Computed values

InGaZnO4 in a low-density amorphous state at 5.53 g/cm³, Zn atom (neighbours O at 1.88, 1.91 and 2.00 Å; nearest metal Zn at 3.10 Å; 2.26 Å from the defect) at an O vacancy (charge +2; the missing O was bonded to 1 Ga and 2 Zn; nearest metals Zn at 2.3 Å, Ga at 2.3 Å, Ga at 3.0 Å, Zn at 3.2 Å and Ga at 3.8 Å) by r2SCAN ΔSCF (remark: not checked against measurements; a learned potential made the glass; includes a lasting rearrangement of the glass; without the cell's charged background, about 0.2 eV higher per unit of positive charge) -> Zn 2p binding energy relative to the average for zinc in the defect-free film 1.04 eV